First-principles data

[DFT-PBEsol] AlAu4 in C2/m, monoclinic: mean distance from the Au site to its 12 nearest neighbours = 2.916 Å